Q: What does r2SCAN+rVV10 give for a surface Pt atom (bonded to 9 Pt, and to C of the adsorbate; 0.2 Å above the adsorbate-free surface's top heavy atom; one of 2 alike) beside intact adsorbed aniline on adsorbate-free Pt(111) (coverage = 0.94/nm2)?
A: The shortest bond length Pt-Pt is 2.78 Å, the longest bond length Pt-Pt is 2.91 Å and the bond length Pt-C (to the adsorbate) is 2.15 Å.

Task: estimate the PBEsol on r2SCAN geometries result for O on C's site (2.0 Å into the electrode from the electrode's outer plane; nearest its centre are O at 0.0 Å, Ti at 2.1 Å and Ti at 2.1 Å) in a stack of amorphous HfO2 between Ti3AlC(001) electrodes (remark: atoms' shifts narrowly missed their lab check; one small model of the interface; the stack's own moments are left out).
Answer: initial-state Ti 2p binding-energy shift caused by the defect (mean over 2 atoms 2.1 Å from the defect's centre, the lower in value of 2 sorts there) 0.13 eV, initial-state Ti 2p binding-energy shift caused by the defect (mean over 3 atoms 2.1 Å from the defect's centre, the higher in value of 2 sorts there) 0.17 eV, initial-state Ti 2p binding-energy shift caused by the defect (one atom 2.2 Å from the defect's centre) 0.08 eV, initial-state Al 2p binding-energy shift caused by the defect (mean over 3 atoms 3.5 Å from the defect's centre) 0.02 eV, initial-state Al 2p binding-energy shift caused by the defect (mean over 5 atoms 3.6 Å from the defect's centre) 0.03 eV and initial-state O 1s binding-energy shift caused by the defect (one atom 4.1 Å from the defect's centre) 0.11 eV